* cubic gallium arsenide, As-site C, in the q = -1 charge state: HSE06 interatomic separation r(C-Ga) for the 4 Ga atoms closest to C 2.06 Å, stretching force constant between carbon and each of its 4 nearest gallium atoms 6.8 eV/Å²
* zinc-blende gallium antimonide, Sb-site C, in the q = -1 charge state: HSE06 interatomic separation r(C-Ga) for the 4 Ga atoms closest to C 2.09 Å, stretching force constant between carbon and each of its 4 nearest gallium atoms 5.7 eV/Å²